First-principles data

a free-standing (101) film of 6 cation layers cut from tetragonal (P42/nmc) HfO2, indexed on a 3.6 × 3.6 × 5.2 Å cell, bare, doped with 1 Si for Hf per 45 Å² cell, dopants in the second cation layer | r2SCAN+rVV10 (remark: not checked against measurements) | solution energy with α-cristobalite consumed and monoclinic HfO2 released 0.698 eV per Si | doping-induced change in the vacuum level difference (dopant-side surface minus opposite surface) 0.18 eV
slab model of the tetragonal ZrO2 (101) surface (P42/nmc, free-standing, 6 cation layers), indexed on a 3.6 × 3.6 × 5.2 Å cell, bare, doped with 1 Si for Zr per 45 Å² cell, dopants in the middle layers | r2SCAN+rVV10 (remark: not checked against measurements) | solution energy with α-cristobalite consumed and monoclinic ZrO2 released 0.875 eV per Si | abs. change in face-to-face E_vac offset (doped vs. undoped) 0.09 eV